Computed values

At the ωB97X-D3(BJ) level, gaseous Cd(OH)2 (name: dihydroxocadmium) shows a center–ligand internuclear distance R(Cd–O) of 1.959 angstrom and an oxygen–cadmium–oxygen angle of 176 degrees.